Simulation summary

At the r2SCAN on r2SCAN+rVV10 geometries level, a surface Ti atom (bonded to H and 9 Ti; level with the adsorbate-free surface's top heavy atom; one of 2 alike) beside the adsorbed product of the step N2H4 → NHNH2* + H* (N2H4 dissociates at a bond to H) on adsorbate-free Ti(0001) (coverage = 0.84/nm2) (remark: the product may have lower forms) shows a Bader charge of Ti (ground state) of -0.04 e, a Bader charge of Ti (with the core hole, counting its charge) of -0.58 e and a range of the initial-state Ti 2p3/2 shifts over the like atoms (highest less lowest) of 0.06 eV.
At the PBEsol ΔSCF on r2SCAN+rVV10 geometries level, a C atom (in C5HCuF6O2; bonded to O and 2 C; one of 2 alike) of the adsorbed product of the step O-H* + Cu(hfac)2 → O-Cu(hfac)* + Hhfac on α-cristobalite SiO<sub>2</sub>(101) surface with 4.9 single silanol groups per nm² (coverage = 0.61/nm2) (remark: its lab check passed, but had no case like this; the product may have lower forms; less sure, as electrons probably drifted into a level that the hole pulls down) shows a core-level C 1s binding energy (from the vacuum level of the adsorbate-free surface, calibrated to one measured line) of 293.52 eV.
At the RPBE//rev-vdW-DF2 level, the reaction Si3H8* → SiH3SiH2SiH2* + H* on Si-terminated NbSi2(10-12) precovered with 3.9 N(CH3)2 per nm² (1.53 nm² cell) (remark: the surface itself rearranges; the layer rearranges into a higher form than its reference, and a lower one may exist; any barrier to entering the layer is left out) shows an energy of the transition state relative to the gas-phase reactant of 1.47 eV.
According to r²SCAN, an O vacancy with one H inside, in amorphous InHfO (cation ratio In:Hf = 5:1) (avg. over sites) (remark: a learned potential made the glass; not checked against measurements; leaves out levels buried in the valence band, so may be too shallow; some of its traps are shallow in r2SCAN, and may ionise in a larger cell) has a filled Kohn-Sham defect level relative to the conduction band minimum (charge -1) of -0.22 eV.
According to harmonic transition-state theory on r2SCAN+rVV10//rev-vdW-DF2, CH<sub>2</sub>CCH(ads) → CH<sub>2</sub>C(ads) + CH(ads) on Pt(111) (remark: the same calculation in rev-vdW-DF2 missed its lab check on barriers; the barrier may be far too high, as the top wasn't joined to the reactant; no saddle, as the path falls straight to the products) has a log10 of the forward rate constant in s⁻¹ (200 °C) of 2.6, a log10 of the forward rate constant in s⁻¹ (300 °C) of 4.4, a log10 of the forward rate constant in s⁻¹ (400 °C) of 5.7 and a log10 of the backward rate constant in s⁻¹ (300 °C, per site at unit coverages) of -2.7.
At the optB88-vdW on rev-vdW-DF2 geometries level, an ordered monolayer of the carboxylic acid C7H5F9O2 (R-COOH → RCOO* + ½ H2, R = 1H,1H,2H,2H-perfluorohexyl) on bare Rh(111) substrate (packing density 2.3 molecules/nm², 1 per supercell) (remark: this kind of calculation missed its lab check; such changes were mostly too negative; noisy by about 0.05 eV) shows a change in work function on coating of -0.71 eV.
According to RPBE//rev-vdW-DF2, Al(C2H5)3 adsorbed on Al-terminated γ-TiAl(110) precovered with 17.5 Al per nm² (1.37 nm² cell) (remark: the same calculation in rev-vdW-DF2 missed its lab check on clean surfaces; an adsorbed state may be short-lived; it may split as it lands) has a change in adsorption energy from the clean surface (positive if weaker) of -0.04 eV.
At the r²SCAN level, cubic Cu in Fm-3m (tensile axis ∥ [211], all other σ<sub>ij</sub> = 0) (remark: past the first instability in r2SCAN) shows a transverse strain (along [01-1], at 10% tensile strain) of -2.8 %, a transverse strain (along [01-1], at 12.5% tensile strain) of -3.0 %, a transverse strain (along [01-1], at 15% tensile strain) of -3.2 %, a transverse strain (along [01-1], at 17.5% tensile strain) of -3.4 %, a transverse strain (along [01-1], at 20% tensile strain) of -3.5 % and a transverse strain (along [01-1], at 22.5% tensile strain) of -3.6 %.
At the HSE06 level, interstitially incorporated C close to where the Al<sub>2</sub>O<sub>3</sub> film meets the 4H-SiC(0001) substrate (0.5 Å inside the a-Al<sub>2</sub>O<sub>3</sub> layer from interface 2, the (000-1) C face of 4H-SiC, (1 C, 3 Si) bonding in the +2 charge state, (2 Al, 1 C, 1 Si) in the -4 charge state) (remark: one site in one model; involves a charge that breaks a bond of the interface's own; the defect moves or rebonds away from this site) shows a net spin moment (charge state -4) of 0.00 μB, a length of the C atom's shortest bond, to C (charge state -4) of 1.389 Å and an intrinsic atomic orbital (IAO) charge of the C atom (charge state -4) of -0.53 e.
At the HSE06 on r2SCAN geometries level, a Ga atom (bonded to 4 O; 3.95 Å from the defect) at interstitial H (charge +1; as a hydroxyl; nearest metals Zn at 2.6 Å, Zn at 2.6 Å, Zn at 2.7 Å, Zn at 3.1 Å and Ga at 3.4 Å) in a-GaZnO (Ga:Zn = 1:5) (remark: such values missed their lab check; a learned potential made the glass; includes a lasting rearrangement of the glass; the sign means little, as η is near 1) shows a quadrupole coupling C_Q of ⁷¹Ga of -15.5 MHz.
According to r²SCAN, Au<sub>Mo</sub> in hexagonal MoC (molybdenum carbide) in P-6m2 (chemical potentials bounded by the elemental phases or spontaneous vacancy formation, competing compounds not considered) (remark: not checked against measurements) has a solution energy (Mo-rich, Au from bulk Au) of 5.03 eV and a solution energy (C-rich, Au from bulk Au) of 4.60 eV.
At the HSE06 ΔSCF on HSE06+D3(BJ) geometries level, a Hf atom (bonded to 6 O at 1.94 to 2.55 Å; 1.9 Å from the defect's centre; 2.4 Å into the amorphous HfO2 from the interface) at an O vacancy (charge 0; 4.2 Å into the amorphous HfO2 from the interface) in a stack of amorphous HfO2 on monolayer WSe2 (remark: atoms' shifts narrowly missed their lab check; one small model of the interface; the frozen core made Hf's shifts 21% too large in test molecules) shows a core-level Hf 4f binding-energy shift (relative to the same atom without the defect) of -0.54 eV.
At the r2SCAN+rVV10 with HSE06 band edges + a hydrogenic model with r2SCAN's band mass level, P on S's site in galena (PbS) in Fm-3m (remark: spin-orbit coupling matters here, and is left out; this method missed its lab check) shows a transition level above valence band (0/-1) of 0.00 eV and a transition level below conduction band (0/-1) of 0.80 eV.
At the r2SCAN+rVV10 level, Ca,W-codoped polar orthorhombic HfO<sub>2</sub> (Pca2₁) with 6.25% Ca and 6.25% W on the cation sites (stress-free cell, one SQS of composition Hf<sub>28</sub>Ca<sub>2</sub>W<sub>2</sub>O<sub>64</sub>, uniform +P to -P reversal, polar ↔ spacer layers) (remark: another path to the same state is lower) shows a volume per cation site (at the transition state) of 35.29 Å³ and a theoretical band gap (at the transition state) of 3.30 eV.
At the r²SCAN level, a Zn atom (bonded to 5 O; 3.14 Å from the defect) at an O vacancy holding two H (charge 0; as two H on metals; the missing O was bonded to 1 In and 3 Zn; nearest metals In at 2.0 Å, Zn at 2.1 Å, Zn at 2.1 Å, Zn at 2.3 Å and In at 3.3 Å) in a-InZnO (In:Zn = 1:3) (remark: not checked against measurements; a learned potential made the glass; with the core hole its sign may differ) shows an initial-state Zn 1s binding-energy shift (relative to its element's mean in the defect-free film) of -0.13 eV and an initial-state Zn 1s binding-energy shift (relative to the same atom without the defect) of 0.01 eV.
At the r²SCAN level, an In atom (bonded to 5 O and 1 H; to 5 O without the defect; 2.18 Å from the defect) at an O vacancy with one H 2.5 Å away (charge -1; as H on metal; the missing O was bonded to 3 In; the metals nearest to the vacant site are In at 1.7 Å, In at 2.0 Å, In at 2.5 Å, In at 3.3 Å and In at 4.0 Å) in In<sub>2</sub>O<sub>3</sub> in the amorphous phase (remark: such values missed their lab check, which had only other elements; a learned potential made the glass; it may ionize in a larger cell; metals trap two of the electrons, and in HSE06 such forms are almost never as stable as charge +1) shows a quadrupole coupling C_Q of ¹¹⁵In of -130 MHz and a field-gradient asymmetry η of 0.72.
According to ωB97X-D3(BJ), the gas-phase reaction PtCl2(CO)2 + H2O2 → Pt(OOH)Cl(CO)2 + HCl has a reaction entropy at 298 K and 1 bar of -9.2 J/(mol K) and a zero-point contribution to the reaction enthalpy of -10.1 kJ/mol.
According to HSE06 on r2SCAN geometries, an O atom (bonded to 2 In, 1 Ga and 1 Zn; 2.47 Å from the defect) at an O vacancy with one H 3.0 Å away (charge -1; as H on metal; the missing O was bonded to 1 Ga and 2 Zn; the metals nearest to the vacant site are Ga at 1.6 Å, Zn at 1.7 Å, Zn at 2.0 Å, Zn at 3.0 Å and Zn at 3.2 Å) in amorphous InGaZnO_x (In/Ga/Zn molar ratio 5/1/3) (remark: such values missed their lab check; a learned potential made the glass; it may ionize in a larger cell; metals trap two of the electrons, and in HSE06 such forms are almost never as stable as charge +1) has a quadrupole coupling C_Q of ¹⁷O of -3.01 MHz.
At the optB88-vdW on rev-vdW-DF2 geometries level, an ordered monolayer of the thiol C12H26S (R-SH → RS* + ½ H2, R = dodecyl) on uncoated TiC(100) substrate (packing density 3.57 molecules/nm², 1 per supercell) (remark: not checked against measurements; noisy by about 0.05 eV) shows a work function of the uncoated surface of 4.71 eV.
At the HSE06 level, a vacancy of Zr in ZrSiO4 in I41/amd (net spin 0 μB at charge -2 and 1 μB at charge -3) (remark: one charge is never the lowest (negative U)) shows a transition level above valence band (-2/-3) of 2.29 eV and a transition level below conduction band (-2/-3) of 4.17 eV.
According to r2SCAN-D4//ωB97X-D3(BJ), the gas-phase dissociative electron attachment e⁻ + Hf(NMe2)3(NSi2H6) → Hf(NMe2)3⁻ + NSi2H6 (remark: not checked against measurements) has a thermochemical threshold energy at 0 K of 4.79 eV.
At the G0W0@ωB97X-D3(BJ)//ωB97X-D3(BJ) level, gaseous GeCl2(NHMe2) (name: dichloro(dimethylamine)germanium) shows a binding energy of occupied level 13 (counted from the highest, with levels of like energy grouped) of 18.3 eV.
At the PBEsol level, grain boundary diffusion of W along the Σ7 (321)[-111] symmetric tilt boundary in fcc Ir (remark: the same calculation in r2SCAN missed its lab check) shows an activation energy including any defect formation (along [-111]) of 3.08 eV, an activation energy including any defect formation (along [1-45]) of 3.08 eV, an activation energy in the easiest direction minus the bulk's of -2.08 eV and an activation energy in the easiest direction minus the bulk's, plus the segregation energy of -2.09 eV.
At the r2SCAN on HSE06 geometries level, the Li<sub>Mg</sub>–Li<sub>Mg</sub> center in MgO (magnesium oxide) (q = 0, S = 1, near-D2h (mmm) point group) (remark: HSE06, which gave the structure, may spread the hole too far) shows a net spin on all the Li atoms of -0.01 electrons, a net spin on all the Mg atoms of -0.04 electrons and a net spin on all the O atoms of 2.04 electrons.